Q: What does r²SCAN give for a Sn dopant on a Mn site in hexagonal InMnO3 in P6_3/mmc, #194 (25% Sn doping) (remark: not the ground state)?
A: The total magnetization of the cell is 12.29 μ_B and the largest local spin magnetic moment μ_spin is 3.307 μ_B.

Q: What does r²SCAN give for a neutral Ge vacancy (site 1 of 2) in Ge5SiN8 in I-4 (28-atom cell)?
A: The total magnetization of the cell is 4 μ_B.

Q: What does GGA-PBE give for the neutral Si vacancy in 2H-silicon carbide (supercell size: 36 atoms) (remark: doubtful: the moment doesn't fit the electron count, so bands are partly filled on this k-mesh)?
A: The total magnetization of the cell is 1.118 μ_B and the largest local spin magnetic moment μ_spin is 0.278 μ_B.

Task: estimate the GGA-PBE result for a Fe dopant on an Al site (site 2 of 3) in trigonal In3Al3PAs5 in P3m1, #156 (site fraction 1/9) (remark: doubtful: the moment doesn't fit the electron count, so bands are partly filled on this k-mesh).
Answer: total magnetization of the cell 4.557 μ_B and largest local spin magnetic moment μ_spin 3.295 μ_B

Task: estimate the GGA-PBEsol result for a vanadium dopant on a Ti site in rhombohedral strontium titanate in R3m, #160 (25% V doping) (remark: doubtful: the moment doesn't fit the electron count, so bands are partly filled on this k-mesh).
Answer: total magnetization of the cell 0.725 μ_B and largest local spin magnetic moment μ_spin 0.409 μ_B

Q: What does GGA-PBE give for the neutral Mn vacancy in tetragonal Mg3MnTe4 in P-4m2, #115 (supercell size: 32 atoms)?
A: The total magnetization of the cell is 2.994 μ_B and the largest local spin magnetic moment μ_spin is 4.156 μ_B.

Task: estimate the GGA-PBE result for a Cd dopant on a Na site in tetragonal sodium lanthanum oxide in I4_1/amd, #141 (site fraction 1/8) (remark: doubtful).
Answer: total magnetization of the cell 0.108 μ_B and largest local spin magnetic moment μ_spin 0.017 μ_B

Task: estimate the GGA-PBEsol result for a neutral Zr vacancy in HfZrO4 in P21/c (36-atom cell).
Answer: total magnetization of the cell 3.921 μ_B and largest local spin magnetic moment μ_spin 0.439 μ_B

Q: What does GGA-PBEsol give for a B dopant on a Si site in low cristobalite (silica) (12.5% B doping)?
A: The total magnetization of the cell is 1 μ_B and the largest local spin magnetic moment μ_spin is 0.191 μ_B.

Task: estimate the GGA-PBEsol result for a Hg dopant on an Al site in rhombohedral InAlS3 in R-3, #148 (site fraction 1/6) (remark: doubtful).
Answer: total magnetization of the cell 0.000 μ_B and largest local spin magnetic moment μ_spin 0.000 μ_B

Q: What does vdW-DF-C09 give for an Au dopant on a Mg site in β-NaFeO2-type magnesium silicon nitride (site fraction 1/8) (remark: doubtful)?
A: The total magnetization of the cell is 0.156 μ_B and the largest local spin magnetic moment μ_spin is 0.047 μ_B.

Task: estimate the GGA-PBEsol result for the neutral Zn vacancy (site 2 of 3) in trigonal Mg3Zn3S5Se in P3m1, #156 (supercell size: 48 atoms) (remark: doubtful: the moment doesn't fit the electron count, so bands are partly filled on this k-mesh).
Answer: total magnetization of the cell 1.593 μ_B and largest local spin magnetic moment μ_spin 0.270 μ_B